Simulation summary

Rb2CuTaTe4 (Fddd) / r²SCAN+rVV10 / elastic shear modulus 6 GPa
PbZnO$_2$ (Pnma, #62) / HSE06 / formation energy from the elements -1.2 eV/atom
Cu3CdSi4O12 (Im-3) / r²SCAN+U / formation energy from the elements -2.1 eV/atom
Cu3TiTa3O11 (C2), temperature: 300 / r2SCAN / directionally averaged lattice thermal conductivity κ$_l$ at room temperature for a monoisotopic composition (Peierls–Boltzmann equation, r2SCAN) 1.79 W/m·K / 4ph scattering rate Γ$_{4ph}$ normalised by the total rate for heat-carrying modes at room temperature (BTE with r2SCAN force constants) 17.9 % / thermal-conductivity-weighted median phonon mean free path at room temperature from r2SCAN BTE calculations 7.4 nm
Li$_5$AgIn$_4$Al$_2$Te$_{12}$ (I$\bar{4}$, #82) / r2SCAN / formation energy from the elements -0.7 eV/atom
Tb$_4$MgGa$_6$Al$_6$ (Im$\bar{3}$m, #229) / r2SCAN / V/N 19 Å³ per atom
LaLu$_3$Te$_6$ (C2/m, #12) / HSE06 / theoretical direct band gap 2.09 eV / crystallographic density D$_x$ 6.59 g cm⁻³ / energy relative to competing phases -1 meV atom⁻¹
ErZr$_2$TaRu$_4$ (P4/mmm, #123), (112) facet / r2SCAN / work function Φ 4.1 eV
GdBiFe2O6 (Pm) / HSE06, on the structure from r²SCAN, of the electrons alone, at long wavelengths / HSE06 birefringence 0.128 / HSE06 refractive index 2.375
Bi$_2$Sb$_2$Te (R$\bar{3}$m, #166) / r²SCAN+rVV10 / formation energy from the elements 0.0 eV/atom
Fe$_2$IrB (I$\bar{4}$, #82) / r2SCAN / bulk elastic modulus 235 GPa
CoSc2RhTe2 (P-4m2), (112) surface, no spin / r2SCAN / E$_{vac}$ − E$_{VBM}$ 3.5 eV
Ru3O8 (Pmma) / r2SCAN / crystallographic density D$_x$ 5.47 g cm⁻³ / energy relative to competing phases 112 meV atom⁻¹ / cohesive energy (E$_{coh}$) 4.66 eV/atom / electronic density of states at the Fermi level N(E$_F$) 0.37 per eV per atom
Zr$_4$Mo (I4/m, #87) / r2SCAN / magnetic moment per atom 0.0 Bohr magnetons per atom
SrPd$_4$Cu$_5$Zn$_4$ (I4/mcm, #140) / r2SCAN / elastic shear modulus 39 GPa / E 105 GPa
TiVO$_3$ (R3c, #161) / r²SCAN+U with independent particles and r²SCAN+U's gap / polarization-dependent absorption edge shift 0.00 eV / high-frequency dielectric constant ε$_∞$ in the independent-particle approximation 10.74 / α(589 nm) 47.90 per μm / maximum theoretical power conversion efficiency (PCE) of a solar absorber layer 30 nm thick 14.0 %
Sb$_2$Te (P$\bar{3}$m1, #164) / r²SCAN+D4 / magnetic moment per atom 0.0 Bohr magnetons per atom
AlRuSbS$_2$ (Pca2$_1$, #29) / r²SCAN+rVV10 / elastic shear modulus 56 GPa / E 144 GPa
Sn4Bi3 (I-43d), (310) surface / r²SCAN+rVV10 / γ$_{surf}$ 0.4 J m-2
GeW$_2$O$_6$ (P2$_1$/c, #14) / r²SCAN+U / largest local moment 0.94 μB / μ_0M_s 0.00 T / ferromagnetic stabilization energy relative to the lowest competing magnetic order -7 meV per magnetic atom
IrPtGa$_3$ (P$\bar{4}$c2, #116) / r2SCAN / elastic shear modulus 61 GPa / E 162 GPa
beryllium orthovanadate (C2, #5), temperature: 300 / HSE06 / component of the lattice thermal conductivity tensor along c at room temperature (DFT-HSE06, BTE) 9.23 W/m·K
zinc-blende gallium phosphide / G0W0 with spin-orbit coupling / theoretical bandgap energy 2.4 eV [observed: band gap = 2.25 eV (p-type)]
KHgAuSnTe$_4$ (C2, #5) / r2SCAN / ion-clamped dielectric constant (r²SCAN) 7.99